Formula; Space group; Functional; Remark; Result
trigonal AlLiTe2; P3m1; r²SCAN; -; formation energy -0.74 eV per atom
tetragonal Sn4RhLi; I4/mcm; PBE; -; computed band gap 0.00 eV
monoclinic Li5SeS2; C2/m; r²SCAN; -; computed band gap 1.94 eV
orthorhombic HfMg2Se4; Imma; r²SCAN; -; formation energy -1.46 eV per atom
trigonal SnLi2Te2; P-3m1; r2SCAN+rVV10; -; volume 26.6 Å³ per atom
triclinic Co3Ca2O8; P-1; r2SCAN+U+rVV10; the magnetic order is undecided; "largest atomic moment 0.90 μB; magnetisation 0.08 T; lead of parallel spins over the best other order -4 meV per magnetic atom"
cubic Tl2LaBa; Fm-3m; r2SCAN+rVV10, from the elastic constants; -; "longitudinal sound speed of a polycrystal 2.71 km/s; shear sound speed of a polycrystal 1.39 km/s; Debye temperature from the elastic constants 140 K"
hexagonal PtCeSi; P-6m2; r²SCAN; -; volume 21.2 Å³ per atom